Computed values

According to r2SCAN+SOC, monoclinic La<sub>2</sub>Si<sub>2</sub>O<sub>7</sub> (lanthanum disilicate) (space group C2/m, #12) has a spin-orbit-induced spin splitting in the valence band of 0.00 meV, an α (VB spin splitting) of 0.00 eV Å, a spin splitting of the conduction band of 0.00 meV and a conduction-band spin-splitting coefficient α of 0.00 eV Å.

According to r2SCAN+rVV10, monoclinic cesium actinium oxide Cs<sub>5</sub>AcO<sub>4</sub> (space group C2/m, #12) has a splitting of the top two valence bands of 0.04 eV.

At the r2SCAN+U level, monoclinic copper manganese americium oxide CuMnAm<sub>2</sub>O<sub>6</sub> (space group P2<sub>1</sub>/c, #14) shows a formation energy per atom of -2.4 eV per atom.

According to r2SCAN, orthorhombic scandium palladium silicide Sc<sub>2</sub>Pd<sub>2</sub>Si<sub>3</sub> (space group Cmcm, #63) has an absorption cross section per unit volume of a small sphere in water from 400 to 700 nm of 14 μm²/μm³ and an absorption cross section per unit volume of a small sphere in water from 700 to 1350 nm of 5.1 μm²/μm³.

According to r2SCAN, tetragonal intermetallic La<sub>2</sub>MgZn<sub>4</sub>Al<sub>3</sub> (space group P-4m2, #115) (remark: metallic, and in good metals electrons carry most of the heat) has a B/G of 1.49, a speed of sound (longitudinal) of 5.07 km/s, a v<sub>t</sub> of 3.02 km/s, a v<sub>m</sub> of 3.34 km/s, a θ<sub>D</sub> of 362 K and a glass limit of κ<sub>lat</sub> of 0.82 W/m-K.

According to r2SCAN+rVV10, orthorhombic rubidium copper vanadium selenide Rb<sub>2</sub>CuVSe<sub>4</sub> (space group Fddd, #70) has a minimum vanadium–selenium bond distance d<sub>min</sub> of 2.30 Å, a minimum copper–selenium bond distance d<sub>min</sub> of 2.40 Å and a minimum rubidium–selenium bond distance d<sub>min</sub> of 3.44 Å.

At the r2SCAN level, tetragonal intermetallic Au<sub>5</sub>Ga<sub>4</sub> (space group I4/m, #87) shows a free-carrier plasma frequency of 4.79 eV, a root-mean-square Fermi velocity of 7.44 ×10⁵ m/s, a ρ<sub>0</sub> × λ of 16.8 ×10⁻¹⁶ Ω m², a minimum unscreened plasma frequency of 4.56 eV, a Drude plasma energy (maximum over directions) of 5.23 eV and a resistivity–mean free path product along the best axis of 14.0 ×10⁻¹⁶ Ω m².

At the r2SCAN+U level, monoclinic SrCaMnTiO<sub>6</sub> (space group P2<sub>1</sub>, #4) shows a hole effective mass m<sub>h</sub>* at 8° from [100] of 2.8 mₑ, a m<sub>h</sub>* (∥ b) of 2.8 mₑ and a hole mass 8° off the ab-plane normal of 3.0 mₑ.

According to r2SCAN, monoclinic barium copper selenide BaCu<sub>2</sub>Se<sub>3</sub> (space group P2<sub>1</sub>/m, #11) has a DOS at E<sub>F</sub> of 0.25 per eV per atom.

According to r2SCAN, Ba2Ag3Ge (space group Pmm2) has a hyperbolic spectral bandwidth Δ(ħω) of 0.00 eV and an average interband ε₂ between 800 and 2500 nm of 22.

At the HSE06 level, TaNbSe4 (space group P-6m2) shows a calculated band gap E<sub>g</sub> of 0.0 eV.

At the r2SCAN level, monoclinic strontium calcium fluoride SrCa<sub>2</sub>F<sub>7</sub> (space group Cm, #8) shows a B/G of 2.20, a speed of sound (longitudinal) of 5.84 km/s, a v<sub>t</sub> of 3.11 km/s, a v<sub>m</sub> of 3.47 km/s, a θ<sub>D</sub> of 436 K and a glass limit of κ<sub>lat</sub> of 1.2 W/m-K.